Simulation summary

With DFT-r2SCAN, we obtain for a Zn atom (bonded to 3 O; 3.21 Å from the defect) at an O vacancy holding one H (charge +1; as H on metal; the missing O was bonded to 2 Ga and 1 Zn; nearest metals Zn at 2.2 Å, Ga at 2.2 Å, Ga at 2.4 Å, Zn at 2.8 Å and Ga at 3.2 Å) in a-InGaZnO4 (remark: not checked against measurements; a learned potential made the glass; without the cell's charged background, about 0.2 eV higher per unit of positive charge; with the core hole its sign may differ) an initial-state Zn 1s binding-energy shift (relative to its element's mean in the defect-free film) of 0.89 eV and an initial-state Zn 1s binding-energy shift (relative to the same atom without the defect) of 0.09 eV.